Computed values

Within optB88-vdW, Sb$_{\mathrm{Ti}}$ in TiS$_{2}$ [I4$_{1}$/amd] (substituted fraction x = 1/8) is found to have a calculated E$_{gap}$ (HOMO-LUMO) of 0.000 eV.
Mo$_{\mathrm{Bi}}$ (site 2 of 2) in BiTaO$_{4}$ [P-1] (substituted fraction x = 1/4) was studied in HISS, where its calculated E$_{gap}$ (HOMO-LUMO) equals 3.003 eV and its total spin magnetic moment of the cell equals 3 μB.
Within HSE06, Cd$_{\mathrm{In}}$ (site 4 of 4) in In$_{2}$BAs$_{3}$ [P3m1] (substituted fraction x = 1/16) (remark: doubtful: a hybrid seldom loses a moment, so this one has probably kept a false state from its start) is found to have a calculated E$_{gap}$ (HOMO-LUMO) of 0.000 eV, a total spin magnetic moment of the cell of 0.011 μB and a maximum site-projected spin moment of 0.002 μB.
Within HSE06, Sr substituting for V in tetragonal LaVO4 [I41/amd] (1 in 6) is found to have a calculated E$_{gap}$ (HOMO-LUMO) of 1.940 eV, a total spin magnetic moment of the cell of 3 μB and a maximum site-projected spin moment of 0.934 μB.
Ga substituting for Ge (site 7 of 9) in Sn2Ge9Si [P3m1] (1 in 36) was studied in optB88-vdW, where its calculated E$_{gap}$ (HOMO-LUMO) equals 0.000 eV.
Ga substituting for Zn (site 2 of 4) in Hg2Zn2S3Te [Pm] (1 in 8) was studied in HSE06, where its calculated E$_{gap}$ (HOMO-LUMO) equals 0.000 eV.
P$_{\mathrm{Mg}}$ in zincblende MgTe (substituted fraction x = 1/16) was studied in LDA, where its calculated E$_{gap}$ (HOMO-LUMO) equals 0.245 eV.
Within BEEF-vdW, ordered Sn$_{0.0625}$Ge$_{0.75}$Si$_{0.1875}$ [Pm] is found to have a calculated E$_{gap}$ (HOMO-LUMO) of 0.064 eV.
Mo$_{\mathrm{Ni}}^{×}$ in MoNi$_{3}$ [Pm-3n] (periodic cell with 32 atoms) was studied in HSE06, where its calculated E$_{gap}$ (HOMO-LUMO) equals 0.000 eV.
Within HSE06, V$_{\mathrm{As}}^{×}$ (site 4 of 7) in Ga$_{5}$Al$_{3}$As$_{7}$Sb [Pm] (periodic cell with 32 atoms) is found to have a calculated E$_{gap}$ (HOMO-LUMO) of 0.000 eV.
Y$_{3}$CoAlS$_{7}$ [P6$_{3}$] was studied in HLE17, where its calculated E$_{gap}$ (HOMO-LUMO) equals 0.000 eV.
A neutral Se vacancy in a sheet of ZrTiSe2Te2 (36-atom cell) was studied in HSE06, where its calculated E$_{gap}$ (HOMO-LUMO) equals 0.000 eV.
Within BEEF-vdW, Cu$_{\mathrm{Ni}}$ in Ni$_{2}$SiO$_{4}$ spinel (substituted fraction x = 1/8) is found to have a calculated E$_{gap}$ (HOMO-LUMO) of 0.000 eV.
Ru$_{\mathrm{Ge}}$ in GeSb$_{2}$Te$_{4}$ [R3m] (substituted fraction x = 1/4) was studied in HSE06, where its calculated E$_{gap}$ (HOMO-LUMO) equals 0.019 eV.
Ti$_{\mathrm{Hg}}$ in stannite Cu$_{2}$HgGeS$_{4}$ (substituted fraction x = 1/5) was studied in SOGGA, where its calculated E$_{gap}$ (HOMO-LUMO) equals 0.072 eV.
S$_{\mathrm{As}}$ in CrAs$_{2}$ [Pnn2] (substituted fraction x = 1/24) was studied in HSE06, where its calculated E$_{gap}$ (HOMO-LUMO) equals 0.000 eV.